DFT results

Task: estimate the r²SCAN result for an O atom (bonded to 1 Ga and 2 Zn; 2.69 Å from the defect) at interstitial H (charge -1; as H on metal; nearest metals Zn at 1.6 Å, Zn at 1.7 Å, Zn at 2.5 Å, Zn at 2.9 Å and Zn at 3.1 Å) in low-density a-InGaZnO₄ (ρ = 5.53 g/cm³) (remark: not checked against measurements; a learned potential made the glass; usually not the lowest form at this charge; includes a lasting rearrangement of the glass; without the cell's charged background, about 0.2 eV higher per unit of positive charge; with the core hole its sign may differ).
Answer: initial-state O 1s core-level shift (CLS) from the mean O binding energy in the defect-free film -0.14 eV and ΔEB(O 1s, initial state) with respect to the same site in the defect-free cell 0.04 eV